Computed values

Task: estimate the r²SCAN result for O substituting for C in ZrTaAlC in No. 186 (with 5.56% oxygen).
Answer: density of states within about 0.4 eV of the Fermi level 0.320 states/eV per atom

Task: estimate the r²SCAN+SOC result for RuSnPb7 in No. 174.
Answer: formation energy 0.1 eV per atom

Q: What does r²SCAN+rVV10 give for Zn substituting for Fe in ScCoFeGe2 in No. 119 (1 in every 5 substituted)?
A: The density of states within about 0.4 eV of the Fermi level is 0.645 states/eV per atom.

Task: estimate the AM05 result for the (010) surface of RbC in Pnma (7.0 Å film).
Answer: ionization energy 2.5 eV

Task: estimate the HSE06 result for CoPdNi2 in P-6m2.
Answer: calculated band gap 0.0 eV

Q: What does HISS+SOC give for Cd substituting for Sb in a sheet of Cu2Sb2S5 (1 in every 8 substituted) (remark: doubtful: the cells may differ in a second way, such as a distortion that only some of them made, so their differences needn't come from the stated change)?
A: The density of states within about 0.4 eV of the Fermi level is 0.312 states/eV per atom.

Task: estimate the r²SCAN result for Ta substituting for Y in Y3AlO in Pm-3m (1 in 24).
Answer: density of states within about 0.4 eV of the Fermi level 0.553 states/eV per atom

Task: estimate the AM05 result for P substituting for O in β-beryllium oxide (1 in every 16 substituted).
Answer: net spin moment of the cell 0.999 μB and largest spin moment on one atom 0.334 μB

Task: estimate the r²SCAN result for Hf2TiGe2 in No. 12.
Answer: formation energy -0.6 eV per atom

Q: What does GGA-PBEsol give for the (100) surface of Ba4Sr2Ca3 in No. 12 (9.4 Å thick film) (remark: doubtful)?
A: The density of states within about 0.2 eV of the Fermi level is 1.704 states/eV per atom.

Q: What does r²SCAN+rVV10 give for Mn3Al9Ga in No. 8 (near configuration) (remark: doubtful: it includes the strain energy of another functional's geometry)?
A: The interaction energy of the pair (negative for attraction) is -0.049 eV.

Task: estimate the r²SCAN+rVV10+SOC result for CaCu4Al7Pb in No. 1 (intermediate pair configuration) (remark: doubtful: it includes the strain energy of another functional's geometry).
Answer: interaction energy of the pair (negative for attraction) -0.262 eV

Q: What does PBE0-1/3 give for KAgCl3 in No. 15?
A: The calculated widest gap near the Fermi level is 3.718 eV and the calculated gap between filled and empty levels is 1.000 eV.

Q: What does LDA give for a slab cut parallel to the (11-20) plane of Ir2CoAl (~8 Å thick, outermost Al replaced by Ag)?
A: The density of states within about 0.2 eV of the Fermi level is 1.165 states/eV per atom, the spin polarisation near the Fermi level is -20.36 % and the largest spin moment on one atom is 1.397 μB.

Q: What does GGA-PBEsol give for the (110) surface of ScCoPtGa in F-43m (4.3 Å film)?
A: The mean distance to the nearest neighbour is 2.447 Å, the distance between the film's outermost nuclei is 2.603 Å and the shortest distance between two atoms is 2.367 Å.

Task: estimate the MS-PBEl result for a (110) film of NbWMo (about 8 Å thick ({10-10} on the underlying hexagonal axes), with Co for the outermost W).
Answer: work function 3.6 eV

Q: What does r²SCAN give for Ru substituting for Ni in rhombohedral LaNiO3 (with 25% ruthenium)?
A: The density of states within about 0.4 eV of the Fermi level is 0.211 states/eV per atom, the spin polarisation near the Fermi level is -26.55 % and the net spin moment of the cell is 7.907 μB.

Q: What does MACE-MPA-0 (machine-learned potential) give for Hf5CN4 in No. 12?
A: The bulk modulus is 279 GPa.

Task: estimate the rVV10 result for In substituting for Mo (site 2 of 2) in VMo2TaS8 in No. 25 (1 in every 4 substituted).
Answer: density of states within about 0.4 eV of the Fermi level 0.561 states/eV per atom

Q: What does GGA-PBEsol give for Sb substituting for S (site 1 of 3) in Pb5SnS3Se3 in No. 156 (1 in every 9 substituted) (remark: doubtful)?
A: The net spin moment of the cell is 0.445 μB and the largest spin moment on one atom is 0.082 μB.

Task: estimate the r²SCAN result for Hf4Pd in No. 139.
Answer: formation energy -0.3 eV per atom

Q: What does GGA-PBEsol give for F substituting for O (site 3 of 3) in gadolinium pyrogermanate (Gd2Ge2O7) in No. 12 (1 in every 21 substituted)?
A: The substitution energy is 1.3 eV.

Task: estimate the optB88-vdW result for the (11-20) surface of Ir2Co5 in No. 166 (6.5 Å thick film) (remark: doubtful: it includes the strain energy of another functional's geometry).
Answer: surface energy 2.8 J/m²

Task: estimate the GGA-PBEsol result for the (110) surface of YAuAgIn in No. 216 (4.9 Å thick film).
Answer: density of states within about 0.2 eV of the Fermi level 0.571 states/eV per atom

Task: estimate the CAM-B3LYP result for wolframite-type scandium tantalate in No. 13.
Answer: calculated widest gap near the Fermi level 9.021 eV and calculated gap between filled and empty levels 9.021 eV

Q: What does r²SCAN give for a neutral missing Cl atom (next to 2 Mg and 1 Mn) in MgMn2Cl6 in No. 12 (36-atom supercell, referenced to the pure elements) (remark: not the ground state; doubtful: it includes the strain energy of another functional's geometry)?
A: The formation energy is 4.6 eV.

Q: What does MS0 give for the (001) surface of calcium metaplumbate (CaPbO3) in No. 62 (5.7 Å thick film)?
A: The ionization energy is 5.4 eV.

Task: estimate the GGA-PBEsol result for the (100) surface of Ni5Al3 in No. 55 (9.9 Å thick film).
Answer: surface energy 2.4 J/m²

Task: estimate the HISS result for a neutral missing S atom (next to 1 S) in a sheet of AsS2 (30-atom simulation cell).
Answer: calculated widest gap near the Fermi level 2.808 eV and calculated gap between filled and empty levels 2.808 eV

Task: estimate the HSE06 result for Bi substituting for Si (site 1 of 4) in Ge3Si in No. 156 (1 in every 12 substituted).
Answer: calculated gap between filled and empty levels 0.000 eV and largest spin moment on one atom 0.063 μB

Q: What does GGA-PBEsol give for Cd3STe2 in No. 44?
A: The calculated widest gap near the Fermi level is 0.484 eV and the calculated gap between filled and empty levels is 0.484 eV.

Task: estimate the HSE06 result for Hg2Zn3Se5 in No. 8.
Answer: calculated widest gap near the Fermi level 0.721 eV and calculated gap between filled and empty levels 0.721 eV